Computed values

DFT (PBE) run on tetragonal IrRuSi4 (space group P4/mmm), (110) biaxial strain, ε = +1% finished: lattice parameter a = 3.886 Å, unit cell dimension c = 6.146 Å, crystal density = 7.261 g/cm^3, mean nearest-neighbour (NN) spacing = 2.472 Å, shortest bond length from Ru to its first coordination sphere = 2.469 Å, maximum distance from Ru to its first-shell neighbors = 2.469 Å
DFT (PBEsol) run on monoclinic GaAl2InPAs3 (space group Pm) finished: lattice parameter a = 5.697 Å, cell parameter along the b axis = 4.039 Å, unit cell dimension c = 8.113 Å, crystal density = 4.396 g/cm^3, mean nearest-neighbour (NN) spacing = 2.435 Å, conventional unit-cell parameter β = 90.08 °